HSE06 run on KHgAuSe2 (potassium mercury gold selenide) (P2/c) finished: calculated smallest direct band-gap energy Eg,dir = 2.60 eV, calculated energy gap including spin-orbit interaction = 1.97 eV, calculated smallest direct gap including spin–orbit coupling (SOC) = 2.56 eV
r2SCAN run on Tl2PbP2O7 (R32) finished: calculated smallest direct band-gap energy Eg,dir = 3.96 eV, calculated energy gap including spin-orbit interaction = 2.76 eV
HSE06 run on Li3YSc2Te6 (lithium yttrium scandium telluride) (C2/m) finished: calculated smallest direct band-gap energy Eg,dir = 2.07 eV, calculated energy gap including spin-orbit interaction = 1.01 eV, calculated smallest direct gap including spin–orbit coupling (SOC) = 1.93 eV
HSE06 run on AuF2 (gold fluoride) (I4/mcm) finished: calculated smallest direct band-gap energy Eg,dir = 1.97 eV, calculated energy gap including spin-orbit interaction = 1.57 eV, calculated smallest direct gap including spin–orbit coupling (SOC) = 1.57 eV
HSE06 run on BH4Tl (Imm2) finished: calculated smallest direct band-gap energy Eg,dir = 4.81 eV, calculated energy gap including spin-orbit interaction = 3.96 eV, calculated smallest direct gap including spin–orbit coupling (SOC) = 4.43 eV
r2SCAN run on TlCoVS3 (thallium cobalt vanadium sulfide) (P2_1/m) finished: calculated smallest direct band-gap energy Eg,dir = 0.40 eV, calculated energy gap including spin-orbit interaction = 0.31 eV
HSE06 run on C22H32N12O10Zn (P-1) finished: calculated smallest direct band-gap energy Eg,dir = 3.85 eV, calculated energy gap including spin-orbit interaction = 3.82 eV
r2SCAN+rVV10 run on Tl4MgCl6 (R-3c) finished: calculated smallest direct band-gap energy Eg,dir = 3.68 eV, calculated energy gap including spin-orbit interaction = 3.24 eV
r2SCAN run on CaCuScS3 (calcium copper scandium sulfide) (Pnma) finished: calculated smallest direct band-gap energy Eg,dir = 1.14 eV
HSE06 run on AgCrF4 (P21/c) finished: calculated smallest direct band-gap energy Eg,dir = 3.51 eV
GW (G₀W₀@r2SCAN) run on LaCuO3 (lanthanum copper oxide) (R-3c) finished: calculated smallest direct band-gap energy Eg,dir = 1.66 eV, Z_VBM = 0.66, renormalisation factor Z at the conduction-band minimum = 0.64
r2SCAN+rVV10 run on C20H18N4 (P-1) finished: calculated smallest direct band-gap energy Eg,dir = 2.08 eV